First-principles data

- ordered Hf₀.₅Ti₀.₅NH (No. 99): TASK calculated energy gap 0.00 eV
- SrMg₅P₄ (No. 164): DFT-HSE06 calculated energy gap 1.88 eV
- Sc4PAsBi2 (Imma), C2/m order with 46% unlike pairs: DFT-HSE06 calculated energy gap 0.00 eV
- ZnSc₃AsTe₄ (No. 1): DFT-HSE06 calculated energy gap 2.29 eV
- TiPdNi4 (F-43m): WC calculated energy gap 0.00 eV
- C₁₀H₁₂N₂O₈S₂ (No. 2), under an applied pressure of 0.5 GPa: DFT (LDA) calculated energy gap 3.27 eV
- Sc3Sn2N4 (R-3m): DFT-HSE06 calculated energy gap 0.00 eV
- Bi₃S₄ (No. 166), ε_biax = +0.8% in the (0001) plane: HSE06+D3(BJ) calculated energy gap 0.00 eV
- Na₂MnSiSe₄ (No. 81), under biaxial strain of +1% in the (100) plane, other dimensions fixed: GW (G0W0 from r2SCAN) calculated energy gap 3.14 eV
- Al₂SSeTe (No. 1): r2SCAN50 calculated energy gap 4.47 eV
- HfPdAgAl (No. 215): DFT-PBEsol calculated energy gap 0.00 eV
- Ni3Pt5Si4 (I-42m), I-42m order with 58% unlike pairs: DFT-PBEsol calculated energy gap 0.00 eV